## Cu<sub>2</sub>GeS<sub>2</sub>Se<sub>2</sub>Zn (space group No. 31), point defect Mg<sub>Cu</sub>, in the growth that favours it most
r²SCAN with HSE06 band edges results
remark: further charges may be stable
formation energy with Fermi level at valence band top (charge +1): 0.06 eV
formation energy with Fermi level at valence band top (charge 0): 1.50 eV